Simulation summary

| formula | functional | remark | n-type barrier height [eV] | p-type barrier height [eV] |
|---|---|---|---|---|
| hexagonal Nb₃Te₄(101̄0)/monoclinic Lu₂WO₆(001) interface | r2SCAN+rVV10 with HSE06 band edges | this method failed a lab check: a barrier's change between two metals on one substrate | 0.42 | 4.32 |